According to r2SCAN meta-GGA, rhombohedral PbMg(CO3)2 (R-3) has a closest C–O contact distance of 1.28 Å, a closest Mg–O contact distance of 2.07 Å and a closest Pb–O contact distance of 2.59 Å.